At the spin-polarised G₀W₀@r2SCAN level, spinel MnFe2O4 (Fd-3m) (start: r²SCAN) shows an energy of the lowest unoccupied d state above the CBM (G0W0 from r2SCAN) of 0.00 eV.

At the spin-polarised G₀W₀@r2SCAN level, lanthanum cuprate (Cmce) (start: r²SCAN) shows an energy of the lowest unoccupied d state above the CBM (G0W0 from r2SCAN) of 0.00 eV.

According to spin-polarised G₀W₀@r2SCAN, B2O6V3 (Pnnm) (start: r²SCAN) has an energy of the lowest unoccupied d state above the CBM (G0W0 from r2SCAN) of 0.26 eV.

According to spin-polarised G₀W₀@r2SCAN, NiO4RuZn (Imma) (start: r²SCAN) has an energy of the lowest unoccupied d state above the CBM (G0W0 from r2SCAN) of 0.00 eV.

According to spin-polarised G₀W₀@r2SCAN, B2O4V (C2/c) (start: r²SCAN) has an energy of the lowest unoccupied d state above the CBM (G0W0 from r2SCAN) of 0.00 eV.

At the spin-polarised G₀W₀@r2SCAN level, bismuth nickelate (R3) (start: r²SCAN) shows an energy of the lowest unoccupied d state above the CBM (G0W0 from r2SCAN) of 1.59 eV.

According to spin-polarised G₀W₀@r2SCAN, ilmenite-type MnNiO3 (start: r²SCAN) has an energy of the lowest unoccupied d state above the CBM (G0W0 from r2SCAN) of 0.00 eV.

At the spin-polarised G₀W₀@r2SCAN level, FeLiO6Si2 (C2) (start: r²SCAN) shows an energy of the lowest unoccupied d state above the CBM (G0W0 from r2SCAN) of 0.00 eV.

According to spin-polarised G₀W₀@r2SCAN, vanadium monoxide (Pmmn) (start: r²SCAN) has an energy of the lowest unoccupied d state above the CBM (G0W0 from r2SCAN) of 0.12 eV.

According to spin-polarised G₀W₀@r2SCAN, FeLaO6PbSr (P21) (start: r²SCAN) has an energy of the lowest unoccupied d state above the CBM (G0W0 from r2SCAN) of 0.00 eV.

At the spin-polarised G₀W₀@r2SCAN level, alpha-ferric oxide (start: r²SCAN) shows an energy of the lowest unoccupied d state above the CBM (G0W0 from r2SCAN) of 0.00 eV.